First-principles data

| crystal | system | method | remark | result |
|---|---|---|---|---|
| α-cristobalite SiO2(101) with 4.9 single silanols per nm² | etch step (*CH2)2(*O)SiF + CH3F(g) → (*CH2)2SiF2 + *OCH3 (CH3F breaking the Si-O back bond; CH2 in place of two of the site's O neighbours), 1.63 nm² cell | r2SCAN+rVV10 | - | zero-point correction to the reaction energy (from the separated reactants to the product) 0.12 eV |
| bare (110) surface of rutile SnO2 | surface Sn atom (bonded to 5 O, and to O of the adsorbate; 1.5 Å below the adsorbate-free surface's top heavy atom; one of 2 alike) beside reacted acetic acid (split into C2H3O2 (on Sn) and H (on O)), adsorption density 0.78 nm⁻² | r2SCAN on r2SCAN+rVV10 geometries | other products may be lower | Bader charge of Sn (ground state) 2.57 e; Bader charge of Sn (with the core hole, counting its charge) 2.87 e |